Simulation summary

## nitrogen substituting for oxygen in amorphous Ga₂O₃, O site, pre-defect bonds to Ga of 1.81/1.89/1.90 Å, EF = EC, vs. ½N₂ and ½O₂
DFT-HSE06 results
remark: a learned potential made the glass; not checked against measurements, and a related check on crystals missed; a single hole may be bound too weakly; one site in one model
formation energy in charge state 0: 4.71 eV

## c-diindium trioxide, O-site Se, neutral point defects, number density 1·10²⁰ cm⁻³
PBEsol (partly with r2SCAN force constants) + T-matrix and Boltzmann transport results
remark: the same calculation in r2SCAN missed its lab check
mean phonon-defect scattering rate at 0.5 THz (force-constant perturbation only): 0.049 ns⁻¹
mean phonon-defect scattering rate at 1 THz (force-constant perturbation only): 0.81 ns⁻¹
mean phonon-defect scattering rate at 1.5 THz (force-constant perturbation only): 5.4 ns⁻¹
mean phonon-defect scattering rate at 2 THz (force-constant perturbation only): 34 ns⁻¹
mean phonon-defect scattering rate at 3 THz (force-constant perturbation only): 77 ns⁻¹
mean phonon-defect scattering rate at 4 THz (force-constant perturbation only): 74 ns⁻¹